| Formula | Functional | C–N distance in the transition state, breaking bond [Å] | Transition-state imaginary-mode wavenumber with immobile slab atoms, sign dropped [cm-1] | Q_ads^TS (Bader, net) [e] | ΔE_ZPE‡ for the forward reaction [eV] |
|---|---|---|---|---|---|
| CNH(a) → NH(a) + C(a), RuAl(110), Al/Ru termination | rev-vdW-DF2 | 1.81 | 481 | -1.54 | -0.01 |
| adsorbed CH₃NH splitting into adsorbed CH₃ and NH on tetragonal MoSi₂(110) with Mo/Si termination | rev-vdW-DF2 | 1.91 | 619 | -1.08 | -0.13 |
| the reaction CH3N(CH3)CH2CHN(CH3)CH3* → CH3N(CH3)CHCH2* + N(CH3)2* on Ni/Si-terminated NiSi(010) (axes b < a < c) | rev-vdW-DF2 | 2.36 | 219 | -1.08 | -0.15 |